First-principles data

Crystal & Space group & Theory & Plasma frequency ω$_{p}$ [eV] & rms Fermi velocity ⟨v_F²⟩^(1/2) [×10⁵ m/s] & Resistivity–mean free path product (ρλ) [×10⁻¹⁶ Ω m²] & Minimum plasma frequency [eV] & Highest plasma frequency ω$_{p}$ in any direction [eV] & ρ$_{0λ}$ along the best axis [×10⁻¹⁶ Ω m²] \\
\hline
tetragonal Al$_{3}$ZnCu$_{12}$ & P4/mmm & r²SCAN & 8.08 & 10.2 & 7.93 & 7.83 & 8.20 & 7.64 \\